First-principles data

Calculations on InAl2BN4 (#111) (at 5 GPa) with r²SCAN yield a cell volume per atom of 10.0 Å^3/atom.

With GGA-PBEsol, we obtain for TiV2SiC4 (#25) a bulk modulus B0 of 204 GPa.

With r²SCAN, we obtain for RbK3O2 (#115) (remark: without LO-TO splitting) a maximum zone-center phonon frequency (no LO-TO splitting) of 306 cm^-1.

With mBEEF, we obtain for Co2NiAl (P4/mmm) (-3% uniaxial strain along [110]) a cell volume per atom of 11.0 Å^3/atom.

With MACE-MPA-0 (machine-learned potential), we obtain for La2CaAl (#123) a bulk modulus B0 of 29 GPa.

Calculations on In4GaAsSb4 (#160) with GGA-PBEsol yield an elastic tensor component C33 of 87.43 GPa, an elastic tensor component C44 of 20.27 GPa, a νH of 0.292, an empirical Vickers hardness estimate of 3.364 GPa, a polycrystalline longitudinal sound velocity of 3.666 km/s and a S-wave velocity of the polycrystalline material of 1.987 km/s.

With HSEsol+SOC, we obtain for YRh3P (I4mm) a theoretical band-gap energy of 0.00 eV.

Calculations on Y2Sc2AlN5 (Immm) with GGA-PBEsol (remark: doubtful: the gap is so narrow that the bands may be inverted) yield a hole effective mass (harmonic mean over directions) of 0.381 m₀.

With GGA-PBEsol, we obtain for LaRh2Cu4 (#139) an electron-phonon resistivity at 300 K of 36.7 μΩ cm.

With r²SCAN, we obtain for AgBiOTe (#129) (+2.25% shear strain between [001] and [110]) an E(ε) − E(0) of 0.718 meV per atom.

Calculations on BaCaF2 (R-3m) (-0.8% uniaxial strain along [11-20]) with GGA-PBEsol yield an E(ε) − E(0) of 0.231 meV per atom and a uniaxial normal stress (compression negative) of -0.346 GPa.

Calculations on InGa3N3As (P3m1) with BEEF-vdW yield a cell volume per atom of 15.7 Å^3/atom.